compound; symmetry; system; method; remark; vacuum work function [eV]
trigonal In2Au5Sb2(11-20) slab; No. 164; 4.1 Å thick film; PBEsol; doubtful; 4.69